When tetragonal AgMg$_{2}$BaSi (space group I4mm) is calculated with DFT (LDA), the average DOS within approximately ±0.2 eV of the Fermi level is 0.449 states/eV per atom.